Crystal & Space group & Case & Method & Remark & Result \\
\hline
VUSe$_{3}$ & Pnma & - & r²SCAN & - & electron effective mass m$_{e}$* along the c direction 2.0 m0; a-axis electron effective mass 6.0 m0; electron effective mass along b 7.0 m0 \\
PtRu$_{2}$Y$_{3}$ & P4/mmm & - & r²SCAN & - & absorption cross section per unit volume of a small sphere in water from 400 to 700 nm 20 μm²/μm³; absorption cross section per unit volume of a small sphere in water from 700 to 1350 nm 5.4 μm²/μm³ \\
Sc2ZrS3 & P63/mmc & - & r²SCAN & - & mean Bader effective charge Q$_{B}$ of Sc 1.61 e; mean Bader effective charge Q$_{B}$ of Zr 1.53 e; mean Bader effective charge Q$_{B}$ of S -1.58 e \\
OsGdCa$_{2}$O$_{6}$ & C2/m & - & r2SCAN shifted to the HSE06 gap & - & refractive index n for 589 nm light polarised at 31° to the c axis 2.23; n (λ = 589 nm, E at 56° to a) 2.27; n (λ = 589 nm, E at 23° to b) 2.31 \\
CaFe$_{2}$P$_{2}$O$_{9}$H & Pbam & - & r2SCAN+U & - & electric field gradient V$_{zz}$ at Ca 1.49 ×10²¹ V/m²; electric field gradient asymmetry η at the calcium nucleus 0.02; absolute value of eQV_zz/h at the calcium nucleus 1.47 MHz; highest NQR transition frequency for Ca 0.316 MHz; electric field gradient V$_{zz}$ at H 3.50 ×10²¹ V/m²; electric field gradient asymmetry η at the hydrogen nucleus 0.06 \\
Pt$_{3}$PdHf$_{2}$ & P4mm & - & r²SCAN & - & G 52.3 GPa; Young's modulus 144 GPa; Poisson ratio (ν) 0.38; mass density 17 g/cc; hydrostatic bulk modulus 198 GPa; universal anisotropic index 4.0 \\
IrScGe & Pnma & - & r²SCAN & - & interband ε$_{2}$ at 0.5 eV 12; interband ε$_{2}$ at 0.75 eV 22; interband ε$_{2}$ at 1 eV 22; interband ε$_{2}$ at 1.25 eV 20; interband ε$_{2}$ at 1.5 eV 19; interband ε$_{2}$ at 2 eV 18 \\
Mn$_{2}$MgGe$_{4}$O$_{12}$ & C2 & - & r2SCAN+U & - & calculated smallest valence-to-conduction band separation at the same k-point 1.18 eV \\
InAu$_{6}$Cr & P4/mmm & - & r²SCAN & - & G 22.4 GPa; Young's modulus 63.7 GPa; Poisson ratio (ν) 0.42; mass density 15.8 g/cc; hydrostatic bulk modulus 131 GPa; universal anisotropic index 0.47 \\
Sm(HCO$_{2}$)$_{3}$ & R3m & - & r²SCAN & - & mean Bader effective charge Q$_{B}$ of Sm 2.35 e; mean Bader effective charge Q$_{B}$ of H 0.13 e; mean Bader effective charge Q$_{B}$ of C 1.68 e; mean Bader effective charge Q$_{B}$ of O -1.29 e \\
In$_{2}$Pd$_{2}$Mg & P4/mbm & - & r²SCAN & - & absolute value of eQV_zz/h at the palladium nucleus 53.7 MHz; highest NQR transition frequency for Pd 14.7 MHz; electric field gradient V$_{zz}$ at In 6.55 ×10²¹ V/m²; electric field gradient asymmetry η at the indium nucleus 0.53; absolute value of eQV_zz/h at the indium nucleus 122 MHz; highest NQR transition frequency for In 19.9 MHz \\
Nb$_{3}$BaS$_{6}$ & P6$_{3}$/mcm & - & r²SCAN & - & hyperbolic bandwidth 0.39 eV; avg. Im ε$_{inter}$ for λ from 800 to 2500 nm 0.02 \\
Bi$_{8}$K$_{2}$Se$_{13}$ & C2/m & - & r2SCAN+rVV10 & - & electric field gradient V$_{zz}$ at K -1.06 ×10²¹ V/m²; electric field gradient asymmetry η at the potassium nucleus 0.93; absolute value of eQV_zz/h at the potassium nucleus 1.55 MHz; highest NQR transition frequency for K 0.881 MHz \\
CoRhGe2 & Pmc21 & - & r²SCAN & metallic, and in good metals electrons carry most of the heat & B/G 1.85; speed of longitudinal sound waves 5.50 km s⁻¹; transverse wave speed c$_{T}$ 3.08 km s⁻¹; mean acoustic wave velocity 3.43 km s⁻¹; T$_{D}$ 424 K; κ$_{ph}$,min 1.1 W/m·K \\
Ca$_{2}$PoI$_{2}$ & P$\bar{3}$m1 & - & r2SCAN+rVV10 & - & in-plane electron effective mass m*$_{ab}$ 0.45 m0; electron effective mass m$_{e}$* along the c direction 0.84 m0 \\
NaPb2PuCl8 & P2/m & - & HSE06 & - & calculated smallest valence-to-conduction band separation at the same k-point 3.45 eV \\
CeK$_{2}$RbCl$_{6}$ & P2$_{1}$/c & - & r2SCAN+U & - & width of the fully spin-polarized energy window below the VBM 2.26 eV; width of the fully spin-polarized energy window above the CBM 0.83 eV \\
C$_{13}$H$_{16}$N$_{4}$O$_{5}$ & Cc & - & r2SCAN+rVV10 & - & VB1–VB2 splitting 0.00 eV \\
CaCu5-type Ni$_{5}$Yb & - & - & r²SCAN & - & magnitude of the spin contribution to the ytterbium magnetic moment in the presence of SOC 0.32 μ_B; magnitude of the spin contribution to the nickel magnetic moment in the presence of SOC 0.54 μ_B; net spin moment μ$_{S}$ from a spin-orbit calculation 2.64 μB per formula unit \\
Y2NbRu5B2 & P4/mbm & - & r²SCAN & - & average volume per atom 14.4 Å³/atom \\
Ni$_{8}$Si$_{2}$Sb & C2/m & 121Sb Mössbauer resonance & r²SCAN & - & isomer shift (IS) at the Sb site relative to InSb 2.99 mm/s; Mössbauer quadrupole coupling of antimony -7.53 mm/s; electric field gradient V$_{zz}$ at Sb 17.2 ×10²¹ V/m²; electric field gradient asymmetry η at the antimony nucleus 0.42 \\
SnK$_{5}$Sb$_{3}$ & P2$_{1}$/c & - & r2SCAN+rVV10 & - & d$_{NN}$(Sn–Sb) 2.83 Å; d$_{NN}$(K–Sb) 3.46 Å \\
K3ScSb2 & Ibam & - & r2SCAN+rVV10 & - & per-atom electron population of the occupied K(3p) states 6.0; occupied K 3p band center relative to the valence band maximum -14.71 eV; per-atom electron population of the occupied Sc(3d) states 1.7; occupied Sc 3d band center relative to the valence band maximum -1.06 eV; per-atom electron population of the occupied Sb(5s) states 1.7; occupied Sb 5s band center relative to the valence band maximum -7.99 eV \\
CaY2Zn9 & R-3m & - & r²SCAN & - & K$_{0}$ 74 GPa \\